| Formula | Space group | Theory | C_abs/V of a small sphere in water (400–700 nm) [μm²/μm³] | C_abs/V of a small sphere in water (700–1350 nm) [μm²/μm³] |
|---|---|---|---|---|
| Sc-Ti-Rh compound Sc4TiRh5 | No. 123 | r2SCAN | 18 | 6.3 |
| HfPdGe (hafnium palladium germanide) | No. 189 | r2SCAN | 12 | 5.1 |
| Zr-Rh-Cu compound Zr4Rh3Cu | No. 47 | r2SCAN | 20 | 4.6 |
| Sc-Mg-Ti compound Sc5Mg4Ti | No. 123 | r2SCAN | 22 | 6.3 |
| Ti3IrGa2 | P4/mmm | r2SCAN | 14 | 4.7 |
| Mg-Ag-Al compound Mg6AgAl2 | No. 189 | r2SCAN | 6.5 | 1.7 |
| Ca-Au-Bi compound Ca2Au3Bi | No. 25 | r2SCAN | 20 | 7.8 |
| Ca-Y-Zn compound Ca3YZn4 | No. 123 | r2SCAN | 26 | 7.9 |
| Ag-Au-Zn compound AgAu4Zn | No. 12 | r2SCAN | 32 | 1.1 |
| Sc-Co-Ni-Al compound Sc2CoNiAl | No. 44 | r2SCAN | 15 | 5.4 |
| Zr-Rh-Pt compound Zr2Rh5Pt | No. 55 | r2SCAN | 9.8 | 4.0 |
| Pt-Au-Zn compound Pt4AuZn10 | No. 166 | r2SCAN | 18 | 2.9 |
| Cu-Ag-Ga compound Cu3Ag2Ga8 | No. 10 | r2SCAN | 9.0 | 2.6 |
| Ti4Bi2P | I4/mcm | r2SCAN | 15 | 4.3 |
| NaHoPd6O8 (sodium holmium palladium oxide) | No. 200 | r2SCAN | 17 | 4.9 |
| TiF (titanium fluoride) | No. 156 | r2SCAN+U+rVV10 | 17 | 3.6 |
| Pd4BiSe (palladium bismuth selenide) | No. 74 | r2SCAN | 17 | 5.4 |
| CaIn2Ge (calcium indium germanide) | No. 123 | r2SCAN | 11 | 2.7 |
| Pt14CuGe (platinum copper germanide) | No. 65 | r2SCAN | 14 | 2.2 |
| Ba-Hf-Pt compound BaHfPt | No. 129 | r2SCAN | 18 | 7.2 |
| Mn-Rh-Zn compound MnRh3Zn4 | No. 123 | r2SCAN | 17 | 6.0 |
| AgAu2Zn3 | Cmmm | r2SCAN | 18 | 1.3 |
| Sr-Ir-Zn-Ga compound Sr2Ir3ZnGa4 | No. 115 | r2SCAN | 19 | 5.2 |
| Y-Mg-Au-Al compound Y3Mg3AuAl2 | No. 189 | r2SCAN | 22 | 5.1 |